{"compound": "GeTeSe", "system": "free-standing 2D crystal", "method": "r2SCAN", "work function φ [eV]": 5.35}
{"compound": "CdCl2-type CoCl2", "space_group": "R-3m", "system": "sheet, 2 layers", "method": "LDA", "work function φ [eV]": 6.40}
{"compound": "L11 NiCu", "space_group": "R-3m", "system": "(10-10) surface, 4.3 Å film", "method": "PBEsol", "work function φ [eV]": 4.94}
{"compound": "Zr2VN3 (10-10) surface", "space_group": "P-3m1, #164", "system": "8.1 Å film", "method": "PBEsol", "remark": "doubtful", "work function φ [eV]": 3.38}
{"compound": "InBiPCl", "space_group": "R3m, #160", "system": "free-standing 2D crystal, 3 layers", "method": "r2SCAN+D3(BJ)", "remark": "doubtful", "work function φ [eV]": 5.44}
{"compound": "TiMoCo", "space_group": "Ima2", "system": "(010) surface, 5.8 Å film", "method": "LDA", "work function φ [eV]": 3.38}
{"compound": "Ti4Al2CN", "space_group": "P-3m1", "system": "(10-10) surface, 13.0 Å film", "method": "PBE", "work function φ [eV]": 3.47}
{"compound": "LiFeP (100) surface", "space_group": "P4/nmm, #129", "system": "5.5 Å film", "method": "PBEsol", "remark": "doubtful", "work function φ [eV]": 4.33}
{"compound": "NaTl-type LiCd (111) surface", "system": "3.9 Å film", "method": "PBEsol", "remark": "doubtful: the k-mesh, or the interpolation on it, may be too coarse", "work function φ [eV]": 3.09}
{"compound": "V2MoReS8", "system": "free-standing 2D crystal", "method": "PBE", "work function φ [eV]": 5.76}
{"compound": "L12-ordered Fe3Pt (111) surface", "system": "8.5 Å film", "method": "PBEsol", "work function φ [eV]": 5.02}
{"compound": "hcp Ag (0001) surface", "system": "21.1 Å film", "method": "PBE+D3(BJ)", "remark": "doubtful: the k-mesh, or the interpolation on it, may be too coarse", "work function φ [eV]": 4.46, "experiment": "Ag (fcc, Fm-3m): work function = 4.31 eV (thermal work function)"}
{"compound": "CaGa2Sb2 (11-20) surface", "space_group": "R-3m, #166", "system": "6.5 Å film", "method": "PBE", "work function φ [eV]": 4.05}
{"compound": "Ti4AgCu (110) surface", "space_group": "P4/mmm, #123", "system": "6.2 Å film", "method": "PBEsol", "work function φ [eV]": 3.99}
{"compound": "ordered Hf0.75Zr0.25Se1.75Te0.25", "space_group": "Cm, #8", "system": "free-standing 2D crystal, 2 layers", "method": "PBE+D3(BJ)", "work function φ [eV]": 5.06}
{"compound": "ReSTe (001) surface", "space_group": "F-43m, #216", "system": "15.0 Å film", "method": "LDA", "work function φ [eV]": 4.96}